Simulation summary

According to HISS, a Si dangling bond (backed by two Si and one Ge, a centre of the Pb family) with Al in place of the Si near the interface of SiO2 on Si0.75Ge0.25(001) strained to Si (0.9 Å into the Si0.75Ge0.25 from interface 1) (remark: one site in one model; a hybrid's energy for a metal is a doubtful reference; not checked against measurements) has a passivation reaction energy (negative if exothermic) exchanging atoms with fcc Al and Si (Fermi level at mid-gap of Si0.75Ge0.25) of -0.13 eV.